Simulation summary

Calculations on rhombohedral cesium trichlorogermanate [R3m] with rev-vdW-DF2 yield a volume of 31.0 Å³/atom.